Calculated properties

formula	space group	theory	remark	bulk elastic modulus [GPa]	experimental value
CdHgZn2Te2Se2	Cm	PET-OMat-S (machine-learned potential)	-	42	-
Cu₂CdSiTe₃S	#8	DFT (PBEsol)	-	62	-
Hf₃VN₄	#25	PET-OMAD-S (machine-learned potential)	-	263	-
Sc₄As₃S	#65	DFT (PBEsol)	-	96	-
MnAlSn	#107	DFT (r2SCAN)	-	140	-
LaMn2Ga2	I4/mmm	PET-OMat-S (machine-learned potential)	not the ground state	46	-
Mg2Si2GeO8	C2	DFT (PBEsol)	-	170	-
BNbO₄	#216	MACE-MPA-0 (machine-learned potential)	-	122	-
Y₄Rh₄PbSi₃	#107	PET-OMat-S (machine-learned potential)	-	92	-
Ti₃AuAl₂	#123	MACE-MPA-0 (machine-learned potential)	-	133	-
P₂Se	#11	PET-MAD-S 1.6+D3(BJ) (machine-learned potential)	-	28	-
tetraarsenic triselenide	#166	vdW-DF-cx	-	53	-
InAl₄P₃As₂	#44	SevenNet-l3i5 (machine-learned potential)	-	71	-
In3Ga5P2As6	R3m	MACE-MPA-0+D3(BJ) (machine-learned potential)	-	66	-
manganese(II) metasilicate	#51	rVV10	not the ground state	63	MnSiO3 (clinopyroxene P21/c): bulk modulus = 102 GPa
CaMgBiCl	#166	PET-OMAD-S+D3(BJ) (machine-learned potential)	-	42	-